Formula, Symmetry, System, Functional, Result
Mn2Ge, Fmmm, "double counting: fixed, bands: r2scan, kelvin: 600, wavelength: 5000", r2SCAN+DMFT at 600 K with a fixed double counting, paramagnetic gap from the DMFT optics calculation 0.0 eV; reflectivity at 5000 nm (DMFT) 81 %; DMFT absorption coefficient at 5000 nm 23.6 per μm; ratio of DMFT to DFT optical spectral weight up to 0.5 eV 63 %; DMFT solar absorptance of a flat surface 41.3 %; visible light transmittance of a 10 nm metal film (DMFT) 23 %
La2Zr2O7, C2/m, (110) surface, r²SCAN, surface energy γ 0.99 J/m^2
chalcopyrite AgGaSe2, I-42d, -, HSE06, "HSE06 Fermi surface complexity factor for electrons 0.9; m_e* (HSE06, lightest direction) 0.12 m_e; maximum eigenvalue of the electron effective mass tensor at the HSE06 level 0.13 m_e; smallest HSE06-calculated vertical energy difference between the electron band and the next band near the CB edge 1.85 eV; assured electron complexity factor (HSE06) 0.9; assured HSE06 electron DOS effective mass 0.12 m_e"
InGaTe, P3m1, -, "the Boltzmann equation for a metal (r2SCAN, scaled by Ziman's formula, with PBEsol's spin-orbit correction)", "r2SCAN Ziman electron-phonon resistivity at 77 K, SOC-corrected where applicable 6.64 μΩ·cm"
Y2In, P63/mmc, -, r2SCAN+rVV10, avg. imaginary dielectric constant from band-to-band transitions (800–2500 nm) 31.1; average C_abs/V of a small sphere in water (λ = 700–1350 nm) 5.7 μm² per μm³; average C_abs/V of a small sphere in water (λ = 400–700 nm) 18.5 μm² per μm³
KDyCdTe3, Cmcm, -, r2SCAN+rVV10, bulk modulus 24 GPa
BaCaSi, Pnma, -, "an independent-particle absorption spectrum (r2SCAN, shifted to HSE06's gap)", theoretical optical absorption edge minus bandgap 0.03 eV
LiAl2NbO6, R3, -, r²SCAN, bulk modulus 183 GPa